Calculated properties

Compound  Space group  System  Functional  Result
Mg4IrAg  C2/m, No. 12  193Ir Mössbauer spectrum  DFT-r2SCAN  electric quadrupole splitting at the iridium nucleus 1.83 mm/s; electric field gradient V_zz at Ir 11.0 ×10²¹ V/m²; η of the EFG at Ir 0.69
LaMg5Ir2  Immm, No. 71  193Ir Mössbauer spectrum  DFT-r2SCAN  electric quadrupole splitting at the iridium nucleus -1.70 mm/s; electric field gradient V_zz at Ir -11.0 ×10²¹ V/m²; η of the EFG at Ir 0.03
LiAuIn2Te4  I-42m, No. 121  197Au Mössbauer spectrum  r2SCAN+rVV10  electric quadrupole splitting at the gold nucleus -0.27 mm/s; electric field gradient V_zz at Au -2.51 ×10²¹ V/m²; η of the EFG at Au 0.00
Tl2HgAuCl6  C2/m, No. 12  197Au Mössbauer spectrum  r2SCAN+rVV10  electric quadrupole splitting at the gold nucleus 1.04 mm/s; electric field gradient V_zz at Au 9.77 ×10²¹ V/m²; η of the EFG at Au 0.08
IrPd3Ge2  Ibam  193Ir Mössbauer spectrum  DFT-r2SCAN  electric quadrupole splitting at the iridium nucleus 2.57 mm/s; electric field gradient V_zz at Ir 14.8 ×10²¹ V/m²; η of the EFG at Ir 0.90
PdPtAuIn  Pmmm, No. 47  197Au Mössbauer spectrum  DFT-r2SCAN  electric quadrupole splitting at the gold nucleus -1.70 mm/s; electric field gradient V_zz at Au -15.5 ×10²¹ V/m²; η of the EFG at Au 0.46
IrBr2Cl2  P2/m, No. 10  193Ir Mössbauer spectrum  r2SCAN+rVV10  electric quadrupole splitting at the iridium nucleus -1.88 mm/s; electric field gradient V_zz at Ir -12.2 ×10²¹ V/m²; η of the EFG at Ir 0.08
Y3Pt7Au2  R-3m, No. 166  197Au Mössbauer spectrum  DFT-r2SCAN  electric quadrupole splitting at the gold nucleus -2.57 mm/s; electric field gradient V_zz at Au -24.2 ×10²¹ V/m²; η of the EFG at Au 0.00
CaAuBi2  P4/nmm, No. 129  197Au Mössbauer spectrum  r2SCAN+rVV10  electric quadrupole splitting at the gold nucleus -0.22 mm/s; electric field gradient V_zz at Au -2.03 ×10²¹ V/m²; η of the EFG at Au 0.00
MgIr2In4  R-3m, No. 166  193Ir Mössbauer spectrum  DFT-r2SCAN  electric quadrupole splitting at the iridium nucleus 0.33 mm/s; electric field gradient V_zz at Ir 2.15 ×10²¹ V/m²; η of the EFG at Ir 0.00
CaIrGa3Al  Pmma, No. 51  193Ir Mössbauer spectrum  DFT-r2SCAN  electric quadrupole splitting at the iridium nucleus 0.33 mm/s; electric field gradient V_zz at Ir 1.93 ×10²¹ V/m²; η of the EFG at Ir 0.78
SrYIr4  F-43m  193Ir Mössbauer spectrum  DFT-r2SCAN  electric quadrupole splitting at the iridium nucleus -3.25 mm/s; electric field gradient V_zz at Ir -21.1 ×10²¹ V/m²; η of the EFG at Ir 0.00
Cu2AuZn  Pmm2, No. 25  197Au Mössbauer spectrum  DFT-r2SCAN  electric quadrupole splitting at the gold nucleus 1.29 mm/s; electric field gradient V_zz at Au 11.6 ×10²¹ V/m²; η of the EFG at Au 0.51
PrAuPb  P63/mmc  197Au Mössbauer spectrum  DFT-r2SCAN  electric quadrupole splitting at the gold nucleus 2.29 mm/s; electric field gradient V_zz at Au 21.6 ×10²¹ V/m²; η of the EFG at Au 0.00
Ta3Mo2Au  P4/mmm, No. 123  197Au Mössbauer spectrum  DFT-r2SCAN  electric quadrupole splitting at the gold nucleus -1.65 mm/s; electric field gradient V_zz at Au -15.6 ×10²¹ V/m²; η of the EFG at Au 0.00
La8CoRh2Au  P2/m, No. 10  197Au Mössbauer spectrum  DFT-r2SCAN  electric quadrupole splitting at the gold nucleus -2.90 mm/s; electric field gradient V_zz at Au -24.2 ×10²¹ V/m²; η of the EFG at Au 0.91